DFT results

With r2SCAN+rVV10, we obtain for an NbOI2-type monolayer of NbOI2 (at +4% biaxial strain, in a form with no polar shift, on the polar form's lattice) (remark: not checked against measurements) a relative energy vs. the polar state of 338.51 meV per 8-atom cell.